When Y on Ta's site in B-Ta2O5 (C2/c) is calculated with r2SCAN, the Bader charge of the Y atom in charge state 0 is 2.27 e and the Bader charge of the Y atom in charge state -2 is 2.27 e.
When Y<sub>Zr</sub> in orthorhombic ZrPbO<sub>3</sub> is calculated with r2SCAN (remark: this charge state isn't settled), the Bader charge of the Y atom in charge state +1 is 2.24 e and the Bader charge of the Y atom in charge state -1 is 2.23 e.
When Y<sub>Hf</sub> in HfO<sub>2</sub> (No. 29) is calculated with r2SCAN, the Bader charge of the Y atom in charge state +1 is 2.23 e and the Bader charge of the Y atom in charge state -1 is 2.25 e.
We ran r2SCAN on Y on Cu's site in Cu2O (Pn-3m) and found that its Bader charge of the Y atom in charge state +2 is 2.10 e.